the gas-phase reaction TiCl3(OiPr) → TiCl3 + OiPr was studied in a collision-limit estimate on CCSD(T)//PBE0-D3(BJ) (remark: not checked against measurements), where its log10(k∞,max/s⁻¹) at 200 °C equals -27.6, its log10(k∞,max/s⁻¹) at 300 °C equals -19.4 and its log10(k∞,max/s⁻¹) at 400 °C equals -13.7.

Within a collision-limit estimate on PBE0-D3(BJ), the gas-phase reaction FeCpCl(CO)2 → FeCl(CO)2 + Cp (remark: not checked against measurements; a ground state's spin is unsure) is found to have a log10(k∞,max/s⁻¹) at 200 °C of -5.0, a log10(k∞,max/s⁻¹) at 300 °C of -0.3 and a log10(k∞,max/s⁻¹) at 400 °C of 3.0.

Within a collision-limit estimate on r2SCAN-D4//PBE0-D3(BJ), the gas-phase reaction Te(OiPr)2 → Te(OiPr) + OiPr (remark: not checked against measurements) is found to have a log10(k∞,max/s⁻¹) at 200 °C of -4.6, a log10(k∞,max/s⁻¹) at 300 °C of -0.3 and a log10(k∞,max/s⁻¹) at 400 °C of 2.8.

the gas-phase reaction BiH2(vinyl) → BiH2 + vinyl was studied in a collision-limit estimate on r2SCAN-D4//PBE0-D3(BJ) (remark: not checked against measurements), where its log10(k∞,max/s⁻¹) at 200 °C equals -5.2, its log10(k∞,max/s⁻¹) at 300 °C equals -1.1 and its log10(k∞,max/s⁻¹) at 400 °C equals 1.7.

the gas-phase reaction [Ag(OtBu)]2 → 2 Ag(OtBu) was studied in a collision-limit estimate on ωB97M-V//PBE0-D3(BJ) (remark: not checked against measurements), where its log10(k∞,max/s⁻¹) at 200 °C equals -2.0, its log10(k∞,max/s⁻¹) at 300 °C equals 1.7 and its log10(k∞,max/s⁻¹) at 400 °C equals 4.4.

the gas-phase reaction BCl3(NMe3) → BCl3 + NMe3 was studied in a collision-limit estimate on ωB97M(2)//PBE0-D3(BJ) (remark: not checked against measurements), where its log10(k∞,max/s⁻¹) at 200 °C equals 4.4, its log10(k∞,max/s⁻¹) at 300 °C equals 6.9 and its log10(k∞,max/s⁻¹) at 400 °C equals 8.7.

the gas-phase reaction InMe2F → InMeF + Me was studied in a collision-limit estimate on PBE0-D3(BJ) (remark: not checked against measurements), where its log10(k∞,max/s⁻¹) at 200 °C equals -9.7, its log10(k∞,max/s⁻¹) at 300 °C equals -4.8 and its log10(k∞,max/s⁻¹) at 400 °C equals -1.4.

Within a collision-limit estimate on CCSD(T)//PBE0-D3(BJ), the gas-phase reaction SeMe(NH2) → SeMe + NH2 (remark: not checked against measurements) is found to have a log10(k∞,max/s⁻¹) at 200 °C of -8.4, a log10(k∞,max/s⁻¹) at 300 °C of -3.9 and a log10(k∞,max/s⁻¹) at 400 °C of -0.7.

Within a collision-limit estimate on r2SCAN-D4//PBE0-D3(BJ), the gas-phase reaction NbF4(NCO) → NbF4 + NCO (remark: not checked against measurements) is found to have a log10(k∞,max/s⁻¹) at 200 °C of -23.7, a log10(k∞,max/s⁻¹) at 300 °C of -16.3 and a log10(k∞,max/s⁻¹) at 400 °C of -11.0.

the gas-phase reaction Al(OEt)3 → Al(OEt)2 + OEt was studied in a collision-limit estimate on CCSD(T)//PBE0-D3(BJ) (remark: not checked against measurements), where its log10(k∞,max/s⁻¹) at 200 °C equals -32.6, its log10(k∞,max/s⁻¹) at 300 °C equals -23.2 and its log10(k∞,max/s⁻¹) at 400 °C equals -16.6.

the gas-phase reaction NbCl4(NEtMe) → NbCl4 + NEtMe was studied in a collision-limit estimate on ωB97M-V//PBE0-D3(BJ) (remark: not checked against measurements; unsure, as CCSD(T) disagrees), where its log10(k∞,max/s⁻¹) at 200 °C equals -5.7, its log10(k∞,max/s⁻¹) at 300 °C equals -1.3 and its log10(k∞,max/s⁻¹) at 400 °C equals 1.8.

the gas-phase reaction GaMe2(OMe) → GaMe(OMe) + Me was studied in a collision-limit estimate on PBE0-D3(BJ) (remark: not checked against measurements), where its log10(k∞,max/s⁻¹) at 200 °C equals -15.2, its log10(k∞,max/s⁻¹) at 300 °C equals -9.4 and its log10(k∞,max/s⁻¹) at 400 °C equals -5.3.